Computed values

Pt (Fm3̄m), (111) cleavage through a layer of substitutional Ru on Pt sites, Ru coverage 3.72 atoms nm⁻² or 1 per 4 primitive 1×1 cells, no net cell charge, cleavage through a 2.27 Å interlayer gap | r2SCAN+rVV10 on r2SCAN geometries (remark: the same calculation in r2SCAN missed its lab check) | change in the relaxed work of separation per Ru atom (its segregation energy from the crystal to the new surface, negative if it embrittles): 0.50 eV | relative change in the relaxed work of separation (from the pure crystal's): 7.0 %